DFT results

the gas-phase reaction Rh(CH2CHCHCH2)Cp → Rh(CH2CHCHCH2) + Cp was studied in a collision-limit estimate on PBE0-D3(BJ) with Lindemann falloff (remark: not checked against measurements), where its log10 of an upper bound on the rate constant in s⁻¹ (300 °C, in 100 Pa of N2) equals -17.7.
Within a collision-limit estimate on PBE0-D3(BJ) with Lindemann falloff, the gas-phase reaction RuF3 → RuF2 + F (remark: not checked against measurements; spin-orbit coupling is treated only roughly) is found to have a log10 of an upper bound on the rate constant in s⁻¹ (300 °C, in 100 Pa of N2) of -15.2.
Within a collision-limit estimate on ωB97M(2)//PBE0-D3(BJ) with Lindemann falloff, the gas-phase reaction WO2Br2 → WOBr2 + O (remark: not checked against measurements; a ground state's spin is unsure) is found to have a log10 of an upper bound on the rate constant in s⁻¹ (300 °C, in 100 Pa of N2) of -44.9.
the gas-phase reaction WO2 → WO + O was studied in a collision-limit estimate on PBE0-D3(BJ) with Lindemann falloff (remark: not checked against measurements; spin-orbit coupling is treated only roughly; a ground state's spin is unsure), where its log10 of an upper bound on the rate constant in s⁻¹ (300 °C, in 100 Pa of N2) equals -49.2.
Within transition-state theory on CCSD(T)//PBE0-D3(BJ) with Lindemann falloff, the gas-phase reaction Ni(acac)2 → Ni(acac)(CH3) + CH3C(O)CHCO (acac: acetylacetonate) (remark: the same calculation in ωB97M-V missed its lab check on main-group rates; the saddle lies below the separated products; a ground state's spin is unsure; the program warned about an electronic state; a bond opens before this saddle, over an unknown barrier; the products need a change of spin) is found to have a log10 of an upper bound on the rate constant in s⁻¹ (300 °C, in 100 Pa of N2) of -4.7.
Within a collision-limit estimate on PBE0-D3(BJ) with Lindemann falloff, the gas-phase reaction WOBr → WO + Br (remark: not checked against measurements; spin-orbit coupling is treated only roughly; a ground state's spin is unsure) is found to have a log10 of an upper bound on the rate constant in s⁻¹ (300 °C, in 100 Pa of N2) of -26.5.
Within a collision-limit estimate on PBE0-D3(BJ) with Lindemann falloff, the gas-phase reaction Rh(EtCp)(cod) → Rh(cyclo[C(CH2)CHCHCHCH])(cod) + CH3 (cod: 1,5-cyclooctadiene) (remark: not checked against measurements) is found to have a log10 of an upper bound on the rate constant in s⁻¹ (300 °C, in 100 Pa of N2) of -10.0.
the gas-phase reaction CoCp2 → Co + [CH]1[CH][CH][CH]([CH]2[CH][CH][CH][CH]2)[CH]1 was studied in transition-state theory on PBE0-D3(BJ) with Lindemann falloff (remark: the same calculation in ωB97M-V missed its lab check on main-group rates; the saddle lies below the separated products; a ground state's spin is unsure; a bond opens before this saddle, over an unknown barrier; the products need a change of spin), where its log10 of an upper bound on the rate constant in s⁻¹ (300 °C, in 100 Pa of N2) equals -18.4.
the gas-phase reaction Al(CH3)2Cp → Al(CH3)Cp + CH3 was studied in a collision-limit estimate on r2SCAN-D4//PBE0-D3(BJ) with Lindemann falloff (remark: not checked against measurements), where its log10 of an upper bound on the rate constant in s⁻¹ (300 °C, in 100 Pa of N2) equals -8.9.
Within a collision-limit estimate on r2SCAN-D4//PBE0-D3(BJ) with Lindemann falloff, the gas-phase reaction BH2N(C(CH3)(NCH3))(CH3) → BHN(C(CH3)(NCH3))(CH3) + H (remark: not checked against measurements) is found to have a log10 of an upper bound on the rate constant in s⁻¹ (300 °C, in 100 Pa of N2) of -14.6.
Within a collision-limit estimate on PBE0-D3(BJ) with Lindemann falloff, the gas-phase reaction Sc(Me-amd)Cp2 → ScCp2 + Me-amd (Me-amd: N,N'-dimethylacetamidinate) (remark: not checked against measurements) is found to have a log10 of an upper bound on the rate constant in s⁻¹ (300 °C, in 100 Pa of N2) of -17.7.
Within a collision-limit estimate on ωB97M-V//PBE0-D3(BJ) with Lindemann falloff, the gas-phase reaction MoHCp(CO)3 → MoHCp(CO)2 + CO (remark: not checked against measurements; a ground state's spin is unsure) is found to have a log10 of an upper bound on the rate constant in s⁻¹ (300 °C, in 100 Pa of N2) of -0.5.
the gas-phase reaction AlH2(EtCp) → AlH2(cyclo[C(CH2)CHCHCHCH]) + CH3 was studied in a collision-limit estimate on PBE0-D3(BJ) with Lindemann falloff (remark: not checked against measurements), where its log10 of an upper bound on the rate constant in s⁻¹ (300 °C, in 100 Pa of N2) equals -9.7.
Within a collision-limit estimate on ωB97M-V//PBE0-D3(BJ) with Lindemann falloff, the gas-phase reaction MoCl5 → MoCl4 + Cl (remark: not checked against measurements) is found to have a log10 of an upper bound on the rate constant in s⁻¹ (300 °C, in 100 Pa of N2) of 0.4.
the gas-phase reaction Co(iPr-dad)2 → Co(CH3CH(CH3)NCHCHNCHCH3)(iPr-dad) + CH3 (iPr-dad: 1,4-diisopropyl-1,4-diazabutadiene) was studied in a collision-limit estimate on ωB97M-V//PBE0-D3(BJ) with Lindemann falloff (remark: not checked against measurements; spin-contaminated), where its log10 of an upper bound on the rate constant in s⁻¹ (300 °C, in 100 Pa of N2) equals -0.4.
Within a collision-limit estimate on PBE0-D3(BJ) with Lindemann falloff, the gas-phase reaction MoH2(EtCp)2 → Mo(EtCp)2 + H2 (remark: not checked against measurements; the products need a change of spin) is found to have a log10 of an upper bound on the rate constant in s⁻¹ (300 °C, in 100 Pa of N2) of 6.7.
Within a collision-limit estimate on ωB97M(2)//PBE0-D3(BJ) with Lindemann falloff, the gas-phase reaction Zn(iPr-amd)(C2H5) → Zn(iPr-amd) + C2H5 (iPr-amd: N,N'-diisopropylacetamidinate) (remark: not checked against measurements) is found to have a log10 of an upper bound on the rate constant in s⁻¹ (300 °C, in 100 Pa of N2) of -6.4.
the gas-phase reaction Al(N(CH3)2)2Cp → Al(N(CH3)2)2 + Cp was studied in a collision-limit estimate on r2SCAN-D4//PBE0-D3(BJ) with Lindemann falloff (remark: not checked against measurements), where its log10 of an upper bound on the rate constant in s⁻¹ (300 °C, in 100 Pa of N2) equals -7.1.
the gas-phase reaction AlH2(CH3) → AlH2 + CH3 was studied in a collision-limit estimate on r2SCAN-D4//PBE0-D3(BJ) with Lindemann falloff (remark: not checked against measurements), where its log10 of an upper bound on the rate constant in s⁻¹ (300 °C, in 100 Pa of N2) equals -12.7.
the gas-phase reaction CH3C(NH)NH2 → CH2C(NH)NH2 + H was studied in a collision-limit estimate on CCSD(T)//PBE0-D3(BJ) with Lindemann falloff (remark: not checked against measurements), where its log10 of an upper bound on the rate constant in s⁻¹ (300 °C, in 100 Pa of N2) equals -19.8.
the gas-phase reaction WOCl → WO + Cl was studied in a collision-limit estimate on ωB97M(2)//PBE0-D3(BJ) with Lindemann falloff (remark: not checked against measurements; spin-orbit coupling is treated only roughly; a ground state's spin is unsure), where its log10 of an upper bound on the rate constant in s⁻¹ (300 °C, in 100 Pa of N2) equals -30.1.
the gas-phase reaction Al(N(CH3)2)2(EtCp) → Al(N(CH3)2)(EtCp) + N(CH3)2 was studied in a collision-limit estimate on ωB97M-V//PBE0-D3(BJ) with Lindemann falloff (remark: not checked against measurements), where its log10 of an upper bound on the rate constant in s⁻¹ (300 °C, in 100 Pa of N2) equals -12.8.
Within transition-state theory on ωB97M(2)//PBE0-D3(BJ) with Lindemann falloff, the gas-phase reaction Al(EtCp)Cl2 → Al(CH3)Cl2 + cyclo[C(CH2)CHCHCHCH] (remark: the same calculation in ωB97M-V missed its lab check on main-group rates; a bond opens before this saddle, over an unknown barrier) is found to have a log10 of an upper bound on the rate constant in s⁻¹ (300 °C, in 100 Pa of N2) of -6.9.
Within a collision-limit estimate on r2SCAN-D4//PBE0-D3(BJ) with Lindemann falloff, the gas-phase reaction AlH2(acac) → AlH2 + acac (acac: acetylacetonate) (remark: not checked against measurements) is found to have a log10 of an upper bound on the rate constant in s⁻¹ (300 °C, in 100 Pa of N2) of -30.9.